Computed values

PBEsol predicts that CuZnP in F4̄3m has a formation energy of -0.1 eV/atom.